Formula	Space group	System	experiment	Method	Remark	Result
CaNb$_{3}$O$_{6}$ (calcium niobium oxide)	Immm	-	-	PBEsol+U	-	static dielectric constant 24.7
zinc diarsenide	P2$_{1}$/c	-	-	HSE06 + spin-orbit coupling	-	undoped carriers of each sign (600 K) 3.2e+15 per cm³; undoped carriers of each sign (900 K) 1.4e+17 per cm³
CaLaMgAl$_{2}$Si$_{3}$O$_{12}$(OH)	P2$_{1}$/m	-	-	DFT-r2SCAN	-	rms displacement at 298 K (Mg, a) 0.070 Å; rms displacement at 298 K (Mg, b) 0.079 Å; rms displacement at 298 K (Mg, c) 0.076 Å; rms displacement at 298 K (Al, a) 0.064 Å; rms displacement at 298 K (Al, b) 0.056 Å; rms displacement at 298 K (Al, c) 0.067 Å
chalcopyrite lithium indium telluride	-	-	density = 4.87 g/cm³ (tetragonal)	r2SCAN+rVV10	-	energy above hull 0.0 meV/atom; cohesive energy 3.07 eV/atom; density 4.79 g/cm³; formation energy with spin-orbit coupling -0.741 eV/atom
CsHgBr$_{3}$ (cesium mercury bromide)	P3$_{1}$21	-	-	r2SCAN and r2SCAN+rVV10	signs depend on the cell's orientation	Pockels coefficient (r11) -3.01 pm/V; Pockels coefficient (r41) -1.19 pm/V
Ba-Pd-Ag compound BaPd$_{3}$Ag$_{2}$	P6/mmm	-	-	DFT-r2SCAN	-	plasma energy 3.7 eV; root mean square Fermi speed 0.58 ×10⁶ m/s; coupling weighted logarithmic mean phonon energy 7.9 meV; coupling weighted root mean square phonon energy 9.8 meV; lambda times mean square phonon energy 20 meV²; phonon energy below which half of lambda lies 7.6 meV
BiRhS (bismuth rhodium sulfide)	P2$_{1}$3	-	-	r2SCAN + spin-orbit coupling	The undoped crystal's own electrons and holes change the coefficient by 10 μV/K or more up to 10¹⁹ per cm³ at 600 K and up to 10²⁰ at 900 K, and the second set's often at heavier doping and lower temperature too. Those values hang on the gap, and on giving electrons and holes the same relaxation time. r2SCAN usually makes a gap too narrow. HSE06 gives these bands a gap of 0.74 eV	undoped Seebeck coefficient with scattering by density of states (300 K) 667 μV/K; undoped Seebeck coefficient with scattering by density of states (600 K) 354 μV/K; undoped Seebeck coefficient with scattering by density of states (900 K) 228 μV/K
Zr-Al-Sn compound Zr$_{5}$AlSn$_{3}$	P6$_{3}$/mcm	-	-	PBEsol + spin-orbit coupling	-	resistivity rise at 300 K 0.36 % per K; resistivity at 77 K 12 μΩ cm; resistivity of 8nm wire along best of three axes at 300 K 39 μΩ cm; current weighted mean free path at 300 K 3.5 nm; Drude lifetime at 300 K 9.7 fs; electronic thermal conductivity by Wiedemann Franz at 300 K 11 W/(m K)
tetragonal Fe3B	I-4	-	-	DFT-r2SCAN	-	rms displacement along one axis at 0 K (Fe) 0.039 Å; rms displacement along one axis at 0 K (B) 0.061 Å
KV$_{5}$S$_{8}$ (potassium vanadium sulfide)	Cm	calculated at 600 K	-	DFT-r2SCAN	-	frequency below which heat is carried (50%) 56 cm-1; frequency below which heat is carried (90%) 158 cm-1
ScWO$_{4}$ (scandium tungsten oxide)	Cmmm	-	-	r2SCAN+U	-	highest phonon frequency 857 cm-1; mean phonon frequency 376 cm-1; Debye temperature of the mean phonon frequency 720 K; widest phonon gap 0 cm-1; zero point energy 69.8 meV/atom; isochoric specific heat at 298 K 0.383 J/(g K)
Y5C	R-3m	-	-	DFT-r2SCAN	-	net magnetic moment 0.00 μB per atom
Ag$_{2}$MgSnS$_{4}$ (silver magnesium tin sulfide)	I-4	-	-	DFT-r2SCAN	-	mean linear thermal expansion (100 K) 1.1 ppm/K; mean linear thermal expansion (200 K) 4.6 ppm/K; mean linear thermal expansion (300 K) 5.7 ppm/K; mean linear thermal expansion (400 K) 6.2 ppm/K; mean linear thermal expansion (500 K) 6.5 ppm/K; mean linear thermal expansion (700 K) 6.7 ppm/K
RbMn(CN)$_{3}$	P2$_{1}$/c	Rb 3d5/2 photoelectron line	-	DFT-HSE06	-	binding energy from the valence band top 108.70 eV
Sr$_{3}$Sc$_{2}$TeO$_{9}$	P-3m1	electron carriers	-	r2SCAN + spin-orbit coupling	-	Seebeck coefficient at 900 K (doping 1e+18 per cm³) -764 μV/K; Seebeck coefficient at 900 K (doping 1e+19 per cm³) -566 μV/K; Seebeck coefficient at 900 K (doping 1e+20 per cm³) -368 μV/K; Seebeck coefficient at 900 K (doping 1e+21 per cm³) -170 μV/K
AgBSe$_{2}$	P-1	hole carriers	-	HSE06 + spin-orbit coupling	-	Seebeck coefficient at 600 K (doping 1e+18 per cm³) 620 μV/K; Seebeck coefficient at 600 K (doping 1e+19 per cm³) 422 μV/K; Seebeck coefficient at 600 K (doping 1e+20 per cm³) 233 μV/K; Seebeck coefficient at 600 K (doping 1e+21 per cm³) 83 μV/K
Cr$_{8}$O$_{21}$ (chromium oxide)	P-1	-	-	r2SCAN+U	-	nearest neighbours (Cr–O) 1.56 Å
Sr3InP3	Pnma	at 600 K	-	r2SCAN+rVV10	-	cubic forces at classical thermal displacements percent of harmonic 27; four phonon percent of heat carrying phonons scattering 13; tunnelling percent of conductivity 21
LiGaSi2O6	C2/c	electrons	-	HSE06 + spin-orbit coupling	-	Seebeck coefficient at 300 K (doping 1e+18 per cm³) -390 μV/K; Seebeck coefficient at 300 K (doping 1e+19 per cm³) -200 μV/K; Seebeck coefficient at 300 K (doping 1e+20 per cm³) -62 μV/K
YAl3N4	Cm	at 300 K	-	DFT-r2SCAN	-	median free path (heat carriers) 59 nm; median speed (heat carriers) 3.9 km/s; median lifetime (heat carriers) 15 ps
HfZr$_{2}$Pd$_{4}$Sb$_{4}$ (hafnium zirconium palladium antimonide)	I-42m	hole carriers	-	HSE06 + spin-orbit coupling	-	highest power factor over relaxation time (300 K) 18 ×10¹⁰ W/(m K² s); highest power factor over relaxation time (600 K) 46 ×10¹⁰ W/(m K² s); highest power factor over relaxation time (900 K) 65 ×10¹⁰ W/(m K² s)
K2MgZn2Se4	C2/m	at 300 K	-	r2SCAN+rVV10	-	median speed (heat carriers along the best direction) 1.5 km/s; median lifetime (heat carriers along the best direction) 2.1 ps
hexagonal strontium aluminate	P6$_{3}$	-	-	DFT-r2SCAN	-	mean phonon frequency (Sr) 123 cm-1; mean phonon frequency (Al) 491 cm-1; mean phonon frequency (O) 467 cm-1
Cu2ZnSiTe2Se2	C2	holes	-	HSE06 + spin-orbit coupling	-	Seebeck coefficient at 300 K (doping 1e+18 per cm³) 436 μV/K; Seebeck coefficient at 300 K (doping 1e+19 per cm³) 253 μV/K; Seebeck coefficient at 300 K (doping 1e+20 per cm³) 115 μV/K; Seebeck coefficient at 300 K (doping 1e+21 per cm³) 46 μV/K
Na$_{2}$VOF$_{4}$	C2/c	-	-	r2SCAN+U	-	rms displacement at 298 K (Na, a) 0.125 Å; rms displacement at 298 K (Na, b) 0.140 Å; rms displacement at 298 K (Na, c) 0.116 Å; rms displacement at 298 K (V, a) 0.094 Å; rms displacement at 298 K (V, b) 0.108 Å; rms displacement at 298 K (V, c) 0.089 Å
LiGa(NH$_{2}$)$_{4}$	P2$_{1}$	electron carriers	-	r2SCAN + spin-orbit coupling	-	Seebeck coefficient at 900 K (doping 1e+18 per cm³) -538 μV/K; Seebeck coefficient at 900 K (doping 1e+19 per cm³) -342 μV/K; Seebeck coefficient at 900 K (doping 1e+20 per cm³) -159 μV/K
YbClF	P4/nmm	-	-	DFT-r2SCAN	-	nearest neighbours (Yb–F) 2.39 Å; nearest neighbours (Yb–Cl) 2.93 Å
Li$_{3}$Ba$_{2}$NbN$_{4}$ (lithium barium niobium nitride)	C2/c	-	-	DFT-r2SCAN	-	formation energy -0.99 eV per atom
AgGaSnSe$_{4}$ (silver gallium tin selenide)	I-4	calculated at 300 K	-	r2SCAN+rVV10	-	lattice thermal conductivity within one 100 nm grain (a) 1.2 W/(m K); lattice thermal conductivity within one 100 nm grain (b) 1.2 W/(m K); lattice thermal conductivity within one 100 nm grain (c) 1.4 W/(m K)
Co$_{4}$MnSe$_{8}$ (cobalt manganese selenide)	F-43m	-	-	DFT-r2SCAN	-	rms displacement along one axis at 298 K (Co) 0.085 Å; rms displacement along one axis at 298 K (Mn) 0.088 Å; rms displacement along one axis at 298 K (Se) 0.088 Å
PdIn$_{6}$Ga$_{2}$O$_{8}$ (palladium indium gallium oxide)	Fm-3m	hole carriers	-	HSE06 + spin-orbit coupling	The holes are so heavy that they may hop rather than move in bands, which the calculation assumes	Seebeck coefficient at 300 K (doping 1e+18 per cm³) 852 μV/K; Seebeck coefficient at 300 K (doping 1e+19 per cm³) 654 μV/K; Seebeck coefficient at 300 K (doping 1e+20 per cm³) 456 μV/K; Seebeck coefficient at 300 K (doping 1e+21 per cm³) 259 μV/K
calcium hexafluoroplatinate	R-3	calculated at 300 K	-	DFT-r2SCAN	-	lattice thermal conductivity (a) 1.6 W/(m K); lattice thermal conductivity (b) 1.6 W/(m K); lattice thermal conductivity (c) 2.3 W/(m K)